First-principles data

GGA-PBEsol run on W(110)-supported Zn5 cluster, unreacted with the surface (remark: the same calculation in r2SCAN+rVV10 missed its lab check) finished: energy of the heaped or upright form less the flat-lying form = 0.97 eV
r2SCAN+rVV10 run on Cu_6 on clean MgO(100), unreacted with the surface (remark: this method missed its lab check; the flat form isn't level) finished: energy of the heaped or upright form less the flat-lying form = -0.64 eV
r2SCAN+rVV10 run on a 3-atom Ir cluster on bare rutile TiO2(110), unreacted with the surface (remark: this method missed its lab check; depends on the slab's thickness) finished: energy of the heaped or upright form less the flat-lying form = -0.03 eV
GGA-PBEsol run on Al_4 cluster supported on a WSe2 monolayer, unreacted with the surface (remark: the same calculation in r2SCAN+rVV10 missed its lab check) finished: energy of the heaped or upright form less the flat-lying form = 0.64 eV
GGA-PBEsol run on a 2-atom Ru cluster on θ-TaN(0001), with a full layer of NH in the places of the next N, unreacted with the surface (remark: the same calculation in r2SCAN+rVV10 missed its lab check; rests on an intact structure that is metastable against reacting with the surface; an idealized termination; the flat form isn't level) finished: energy of the heaped or upright form less the flat-lying form = -0.46 eV
GGA-PBEsol run on 6-atom rhodium cluster supported on hydroxylated α-Al2O3(0001) bearing 15.3 bridging OH per square nanometre, unreacted with the surface (remark: the same calculation in r2SCAN+rVV10 missed its lab check; the flat form isn't level) finished: energy of the heaped or upright form less the flat-lying form = -2.74 eV
GGA-PBEsol run on a 6-atom Mg cluster on Si(111), with one H on each top Si atom, unreacted with the surface (remark: the same calculation in r2SCAN+rVV10 missed its lab check; a larger cell may hold a lower, longer shape) finished: energy of the heaped or upright form less the flat-lying form = -0.14 eV
r2SCAN+rVV10 run on Al_3 on clean Ge(100)-p(2×2) with buckled dimers, unreacted with the surface (remark: this method missed its lab check; may include a change of the surface itself) finished: energy of the heaped or upright form less the flat-lying form = 1.85 eV
r2SCAN+rVV10 run on In3 cluster on freestanding monolayer MoS2 with one in 16 top S atoms missing, unreacted with the surface (remark: this method missed its lab check; only one of the forms has an atom in the vacancy; a much lower form may have been missed; the heaped form may be barely stable, or a saddle; the flat form isn't level) finished: energy of the heaped or upright form less the flat-lying form = 2.29 eV
RPBE run on Rh(111)-supported Ru5 cluster, unreacted with the surface (remark: the same calculation in r2SCAN+rVV10 missed its lab check) finished: energy of the heaped or upright form less the flat-lying form = 0.18 eV
r2SCAN+rVV10 run on Ir_4 cluster on α-cristobalite SiO2(101) with 4.9 single silanols per nm², unreacted with the surface (remark: this method missed its lab check; may include a change of the surface itself; rests on an intact structure that is metastable against reacting with the surface; the flat form isn't level) finished: energy of the heaped or upright form less the flat-lying form = -0.23 eV
GGA-PBEsol run on Fe_4/m-HfO2(-111) (clean surface), unreacted with the surface (remark: the same calculation in r2SCAN+rVV10 missed its lab check) finished: energy of the heaped or upright form less the flat-lying form = 0.07 eV